## Nd$_{2}$O$_{2}$(O$_{2}$) [C2/m]
the Bethe-Salpeter equation (on r2SCAN's bands) results
BSE-calculated electron–hole binding energy of the lowest-lying spin-singlet exciton: 1.961 eV
energy of the lowest singlet exciton relative to the lowest triplet: 1100.7 meV
oscillator strength f of the lowest-energy bright exciton, maximized over light polarization: 0.7 per nm³
total oscillator strength of the first bright excitonic transition: 0.23 per nm³
E(first non-dark singlet) − E(S$_{1}$): 0.000 meV
energy of the first bright exciton relative to the lowest singlet exciton: 0.000 meV

## LaZr$_{9}$O$_{20}$ [P1]
r2SCAN, with HSE06's ε∞ results
static dielectric constant κ: 26.1